Simulation summary

crystal & case & theory & remark & result \\
\hline
β-Si3N4(0001) with 6.0 NH2 and 6.0 NH per nm² & Ta atom (in a molecule with no bond to the surface; bonded to 5 N) of intact adsorbed Ta(NMe2)5, coverage 0.67 per nm² & r²SCAN on r²SCAN+rVV10 geometries & - & Bader charge of Ta (ground state) 2.55 e; Bader charge of Ta (with the core hole, counting its charge) 2.25 e; adsorbate's gain of Bader electrons with the core hole (which overstates the charge transfer) 0.06 \\
hydroxylated monoclinic HfO2(-111), with 2.3 terminal OH and 2.3 bridging OH per nm² & Ta atom (in C16H40N4Ta; bonded to 4 N, and to O of the surface) of reacted Ta(NtBu)(NEt2)3 (turned into C16H40N4Ta (with H from the slab, on O)), coverage 0.57 per nm² & r²SCAN on r²SCAN+rVV10 geometries & other products may be lower & Bader charge of Ta (ground state) 2.47 e; Bader charge of Ta (with the core hole, counting its charge) 2.24 e; adsorbate's gain of Bader electrons with the core hole (which overstates the charge transfer) 0.16 \\
bare Ta(110) & surface Ta atom (bonded to 10 Ta, and to O and C of the adsorbate; 0.1 Å above the adsorbate-free surface's top heavy atom; one of 5 alike) beside the adsorbed product of the step W(CO)5* → W(CO)4* + CO* (earlier: W(CO)6 dissociates at its bond to CO), coverage 0.81 per nm² & r²SCAN on r²SCAN+rVV10 geometries & the product may have lower forms & Bader charge of Ta (ground state) 0.33 e; Bader charge of Ta (with the core hole, counting its charge) -0.41 e; range of the initial-state Ta 4f7/2 shifts over the like atoms (highest less lowest) 0.25 eV \\